Computed values

Formula & Symmetry & Case & Theory & Result \\
\hline
NaMoSi$_2$O$_6$ & P-1 & - & r2SCAN & magnetic moment 0.10 μB per atom \\
Ta3Cr & Pm-3n & double counting: fixed, bands: pbesol, kelvin: 600 & PBEsol+DMFT at 600 K with a fixed double counting & magnetic ions' share of the states at the poorer edge of the gap by DMFT, taken as 0 if there is no gap or a wide band sets it 0.00 % \\
FeGeTe & C2/m & - & LDA, by the generalised Bloch theorem & gain of a spin spiral over the lowest collinear order, by the generalised Bloch theorem 6.3 meV per magnetic atom \\
Mn$_2$FeIr & P3$_1$21 & - & r2SCAN & theoretical band gap 0.00 eV \\